Simulation summary

Q: What does r2SCAN+U give for AgNi2IrO6 [No. 146]?
A: The NN Ir–O separation is 1.92 Å, the NN Ni–O separation is 1.99 Å and the NN Ag–O separation is 2.17 Å.

Task: estimate the DFT-r2SCAN result for BaPt5Sn3 [No. 63].
Answer: NN Pt–Sn separation 2.58 Å and NN Ba–Pt separation 3.67 Å

Q: What does DFT-r2SCAN give for GdRu4B4 [I41/acd]?
A: The B–B nearest-neighbor distance is 1.80 Å, the NN Ru–B separation is 2.13 Å and the NN Gd–Ru separation is 2.92 Å.

Q: What does DFT-r2SCAN give for KCuO [No. 139]?
A: The NN Cu–O separation is 1.82 Å and the NN K–O separation is 2.70 Å.

Q: What does DFT-r2SCAN give for SrPd9As2 [No. 141]?
A: The NN Pd–As separation is 2.56 Å and the NN Sr–Pd separation is 3.32 Å.

Q: What does r2SCAN+rVV10 give for ZnMnGa4Se8 [No. 5]?
A: The NN Ga–Se separation is 2.41 Å, the NN Zn–Se separation is 2.47 Å and the NN Mn–Se separation is 2.52 Å.

Task: estimate the r2SCAN+rVV10 result for CrUSe4 [P2/m].
Answer: NN Cr–Se separation 2.55 Å and NN U–Se separation 2.71 Å

Q: What does DFT-r2SCAN give for SrLa12Co6 [No. 204]?
A: The Co–Co nearest-neighbor distance is 2.30 Å, the NN La–Co separation is 2.71 Å and the NN Sr–La separation is 3.93 Å.

Task: estimate the DFT-r2SCAN result for SrMgSn [No. 194].
Answer: NN Mg–Sn separation 2.85 Å and NN Sr–Mg separation 3.58 Å

Task: estimate the DFT-r2SCAN result for YCoNiP2 [No. 119].
Answer: NN Co–P separation 2.26 Å, NN Ni–P separation 2.26 Å and NN Y–P separation 2.95 Å

Q: What does DFT-r2SCAN give for Ba5PdN [C2/c]?
A: The NN Ba–N separation is 2.48 Å and the NN Ba–Pd separation is 3.15 Å.

Task: estimate the DFT-r2SCAN result for Ce2TiReN6 [No. 14].
Answer: NN Re–N separation 1.98 Å, NN Ti–N separation 2.02 Å and NN Ce–N separation 2.35 Å

Task: estimate the DFT-r2SCAN result for PdAg8 [No. 139].
Answer: Ag–Ag nearest-neighbor distance 2.86 Å and NN Pd–Ag separation 2.87 Å

Task: estimate the DFT-r2SCAN result for K4Mg2SnGe [Amm2].
Answer: NN Mg–Ge separation 2.60 Å, NN Mg–Sn separation 2.78 Å, K–K nearest-neighbor distance 3.64 Å and NN K–Ge separation 3.71 Å

Q: What does r2SCAN+rVV10 give for K3Tb2TmSe6 [C2/m]?
A: The NN Tm–Se separation is 2.84 Å, the NN Tb–Se separation is 2.88 Å and the NN K–Se separation is 3.25 Å.

Task: estimate the r2SCAN+rVV10 result for C2H8Hg3NSb3Se8 [Aem2].
Answer: NN N–H separation 1.03 Å, NN H–C separation 1.09 Å, NN H–Se separation 2.51 Å, NN Sb–Se separation 2.55 Å and NN Hg–Se separation 2.62 Å